* Al5Ni2Pt2Rh(110) surface (P4/mmm, No. 123), 4.2 Å slab: HSE06 (remark: doubtful: it includes the strain energy of another functional's geometry) surface energy 1.6 J m⁻²
* SbScV(100) surface (Pnma, No. 62), 10.7 Å slab: r2SCAN (remark: doubtful: the cells may be in different spin or electronic states, so their differences needn't come from the stated change) surface energy 1.6 J m⁻²
* GeNi5(100) surface (Cmmm, No. 65), 7.1 Å slab: PBEsol surface energy 2.3 J m⁻²
* Ti7Co6 (R-3m), (10-11) surface, 8.3 Å film: PBEsol surface energy 2.8 J m⁻²
* Pd2Pt8Rh(100) surface (C2/m, No. 12), 20.3 Å slab: SevenNet-l3i5 (machine-learned potential) surface energy 1.4 J m⁻²
* AgAlZr(11-20) surface (P-6m2, No. 187), 9.0 Å slab: r²SCAN+rVV10+SOC (remark: doubtful: it includes the strain energy of another functional's geometry) surface energy 1.9 J m⁻²
* RhTiZn(11-20) surface (P-3m1, No. 164), 8.7 Å slab: r²SCAN+rVV10 surface energy 2.0 J m⁻²
* Cl6InRbSn(11-20) surface (P312, No. 149), 14.1 Å slab: optB88-vdW (remark: doubtful: it includes the strain energy of another functional's geometry) surface energy 0.2 J m⁻²
* CdSnO3 (Pnma), (100) surface, 8.4 Å film: r2SCAN surface energy 1.4 J m⁻²
* Al4CoNi2Pt(110) surface (P4mm, No. 99), 8.1 Å slab: r2SCAN surface energy 1.7 J m⁻²
* Pt3Rh5(110) surface (P4/mmm, No. 123), 9.6 Å slab: r2SCAN surface energy 2.4 J m⁻²
* PbSe5Sn4(100) surface (C2/m, No. 12), 6.1 Å slab: r2SCAN (remark: doubtful: the cells may differ in a second way, such as a distortion that only some of them made, so their differences needn't come from the stated change) surface energy 0.3 J m⁻²